Computed values

[r2SCAN+rVV10 shifted to the HSE06 gap] K₂LaPmTe₄ in No. 10: RI (λ = 589 nm, ⊥ ab plane) = 2.60, real part of the refractive index for E ∥ a at 589 nm = 2.91, refractive index n along [010] at λ = 589 nm = 2.91
[r2SCAN] Ba4PdIn in C2/c: occupation n_5p per Ba atom = 6.0, band center ε_5p − EF of occupied Ba states = -14.51 eV, occupation n_4d per Pd atom = 9.7, band center ε_4d − EF of occupied Pd states = -2.83 eV, occupation n_5s per In atom = 1.7, band center ε_5s − EF of occupied In states = -4.96 eV